Simulation summary

Crystal	Space group	Method	Computed E_gap [eV]
Cs₂AcBr₅	Pnma, No. 62	HSEsol	5.6
cesium tetrabromocuprate	Pnma, No. 62	DFT (r2SCAN)	0.6
NaMn₃Ti₄O₁₂	Im-3, No. 204	DFT (r2SCAN)	0.0
Sc₄RhPt₆Ga₆	Im-3m, No. 229	DFT (r2SCAN)	0.0
Ca₂LaTi₂N₅	I4/mmm, No. 139	DFT (r2SCAN)	0.7
Zr₂RhH₄	I4/mcm, No. 140	DFT (r2SCAN)	0.0
ScBN₂	R-3m, No. 166	hybrid DFT (HSE06)	3.3
double perovskite strontium copper tungstate	-	DFT-PBE	0.2
Sr2TaMoO6	I4/m	hybrid DFT (HSE06)	1.8
CuNb₃S₆	P6₃22, No. 182	r2SCAN+rVV10	0.0
RbBiO₂	C2/c, No. 15	hybrid DFT (HSE06)	3.1
KHgF3	Pnma	hybrid DFT (HSE06)	2.8
tin(IV) fluoride	F222, No. 22	DFT-PBE	4.1
VFeC	P4/nmm, No. 129	DFT (r2SCAN)	0.0
Cu₂GaSiPS₃	Pmn2₁, No. 31	hybrid DFT (HSE06)	1.3
HfSnO4	P2/c	an optimally tuned hybrid with spin-orbit coupling	6.0